First-principles data

RPBE predicts that orthorhombic NiCoMg4 in C222, orthorhombic (remark: doubtful: it includes the strain energy of another functional's geometry) has a mixing enthalpy with respect to P6222 Mg2Ni and P6222 Mg2Co of 27.34 meV atom⁻¹.